Computed values

compound  theory  distance to the nearest Hf atom (at the step's foot) [Å]  magnitude of its Hirshfeld spin moment (at the step's foot) [μB]
one Ni adatom at the A step of Hf(0001), the step with a square microfacet  DFT-PBEsol  2.49  0.00